Computed values

Crystal	Symmetry	Method	Lattice thermal conductivity estimated with the Slack equation at 300 K [W m-1 K-1]
ordered Na0.5Li0.5SbO2	P-1	Slack's formula on r2SCAN's elastic constants	1.9
SiNH	Iba2	Slack's formula on r2SCAN's elastic constants	2.3